DFT results

crystal, symmetry, case, theory, remark, result
PdNiSi2, "Pmc2_1, No. 26", uniaxially strained by +1% along [001], PBEsol, doubtful, total energy per atom referenced to zero strain 0.922 meV/atom
Y2Tl5In, I4/mmm, -, MACE-MPA-0 (machine-learned potential), -, ΔEf -0.28 eV/atom
CoCu, "P2/m, No. 10", -, r2SCAN, doubtful: it includes the strain energy of another functional's geometry, ΔEf 0.13 eV/atom
NaLaRu2O6, "Amm2, No. 38", "biaxially strained by +3% in the (001) plane, cell otherwise fixed", PBEsol, -, magnetic moment 0.11 μB/atom
MgCdZn2O4, "Amm2, No. 38", uniaxially strained by +1.5% along [010], HSE06@PBE, -, theoretical band gap Eg 2.22 eV
Pb4SnSe5, I4/mmm, -0.8% uniaxial strain along [001], PBE, -, mean lateral strain ε_lat 0.075 %
SnPt2S6, "P-31m, No. 162", (0001) plane strained biaxially by +2%, LDA, -, orientationally averaged effective hole mass (harmonic average) 0.627 m0
rocksalt PbTe, -, uniaxially strained by +2% along [001], optB88-vdW, -, total energy per atom referenced to zero strain 4.179 meV/atom; uniaxial stress (tension positive) 1.741 GPa
L10 NiCu, -, (100) plane strained biaxially by +3%, PET-OMAD-S (machine-learned potential), -, average volume per atom 11.2 Å^3/atom
ZrSiC2, "R3m, No. 160", -, r2SCAN, without LO-TO splitting, top zone-centre optical mode 776 1/cm
Al6N5As, "Cm, No. 8", -, LAK, -, theoretical band gap Eg 0.57 eV
Fe2Pt3Ni3, "Cmmm, No. 65", uniaxially strained by +1.5% along [010], PBE, -, magnetic moment 1.21 μB/atom